Calculated properties

We ran r²SCAN on tetragonal Sc5In4Al in P4/mmm and found that its d(log moment)/d(log volume) is 0.67 and its inverse volume compressibility is 73.6 GPa.